Calculated properties

[DFT-PBEsol] Zr2PdAl intermetallic, (110) film, roughly 11 Å in thickness, outermost Al sites occupied by Si: electronic density of states near the Fermi level (within about 0.2 eV) = 0.828 states/eV per atom
[DFT (r2SCAN)] VCr intermetallic (No. 227), (111) slab, 13.3 Å thick layer: electronic density of states near the Fermi level (within about 0.2 eV) = 0.871 states/eV per atom
[MVS] Ca2Ag (Pnma), (110) surface, 5.3 Å film (remark: doubtful): electronic density of states near the Fermi level (within about 0.2 eV) = 0.711 states/eV per atom
[hybrid DFT (HSE06)] Nb5WMn4 intermetallic (No. 123), (110) slab, 4.3 Å thick layer: electronic density of states near the Fermi level (within about 0.2 eV) = 0.826 states/eV per atom
[DFT-PBEsol] Hf5PtZn4 intermetallic (No. 123), (101) slab, 9.7 Å thick layer: electronic density of states near the Fermi level (within about 0.2 eV) = 0.858 states/eV per atom
[DFT (r2SCAN)] Ir2CuO6 (iridium copper oxide) (No. 136), (100) slab, 4.5 Å thick layer: electronic density of states near the Fermi level (within about 0.2 eV) = 0.631 states/eV per atom
[r²SCAN+D3(BJ)] HfWN (hafnium tungsten nitride) (No. 156), (11-20) slab, 6.2 Å thick layer: electronic density of states near the Fermi level (within about 0.2 eV) = 0.466 states/eV per atom
[hybrid DFT (HSE06)] TiNb3C2P2 (P3m1), (11-20) surface, 8.1 Å film: electronic density of states near the Fermi level (within about 0.2 eV) = 0.376 states/eV per atom
[r²SCAN+SOC] Zn4Rh2GeSi (No. 187): electronic density of states near the Fermi level (within about 0.2 eV) = 0.180 states/eV per atom
[HSEsol] epsilon-SnCu3 (No. 59), (001) slab, 9.6 Å thick layer: electronic density of states near the Fermi level (within about 0.2 eV) = 0.271 states/eV per atom
[DFT (r2SCAN)] Pt2Pd7 (P-62m), (10-10) surface, 6.6 Å film: electronic density of states near the Fermi level (within about 0.2 eV) = 2.063 states/eV per atom
[HISS+SOC] MgGaAs (magnesium gallium arsenide) (No. 5), (001) slab, 15.0 Å thick layer (remark: doubtful: the cell's symmetry or starting geometry may have kept it from a lower structure): electronic density of states near the Fermi level (within about 0.2 eV) = 0.033 states/eV per atom
[DFT-PBEsol] HfMnIr2 intermetallic (No. 225), (110) slab, 4.4 Å thick layer: electronic density of states near the Fermi level (within about 0.2 eV) = 0.776 states/eV per atom, spin polarisation near the Fermi level = 19.66 %, maximum spin magnetic moment on a single atom = 3.572 μB
[SCAN+rVV10] TaPt intermetallic (No. 129), (110) slab, 7.1 Å thick layer (remark: doubtful): electronic density of states near the Fermi level (within about 0.2 eV) = 0.669 states/eV per atom
[WC] V3Ru intermetallic (No. 63), (001) slab, 4.2 Å thick layer: electronic density of states near the Fermi level (within about 0.2 eV) = 1.495 states/eV per atom
[hybrid DFT (HSE06)] Zr4TiIn3 intermetallic (No. 139), (100) slab, 10.8 Å thick layer: electronic density of states near the Fermi level (within about 0.2 eV) = 0.695 states/eV per atom